First-principles data

| Formula | System | Theory | Remark | Binding energy (positive if bound) relative to 2 separate atoms of interstitial F 5.2 Å into the amorphous Al2O3 (Fermi level at the VBM of Al0.25Ga0.75N) [eV] | Binding energy (positive if bound) relative to 2 separate atoms of interstitial F 5.2 Å into the amorphous Al2O3 (Fermi level at mid-gap of Al0.25Ga0.75N) [eV] |
|---|---|---|---|---|---|
| V_O carrying 2 extra F atoms near the Al₂O₃/Al₀.₂₅Ga₀.₇₅N(0001) heterointerface | 0.8 Å deep in a-Al₂O₃ on Ga-face Al₀.₂₅Ga₀.₇₅N (0001), interface 1 | HSE06 | one site in one model; a nearby site is lower; a lower state of another sort isn't counted; a lower structure may be missing; not checked against measurements | 1.73 | 1.73 |